Calculated properties

| Compound | Case | Functional | Result |
|---|---|---|---|
| gaseous SnBr2I⁺ | singlet, cation of: dibromoiodotin | ωB97X-D3(BJ) | centre-to-ligand Sn–Br distance 2.366 Å; internuclear separation R(Sn–I) 2.536 Å; Br-Sn-Br bond angle 116 deg; θ(Br–Sn–I) 122 deg |
| gaseous SnBr4 | - | PBE0-D3(BJ) | Sn-Br bond length (central atom to ligand) 2.445 Å; IAO net atomic charge on the central tin atom 1.03 e; central-atom Sn charge from Bader charge analysis 1.76 e |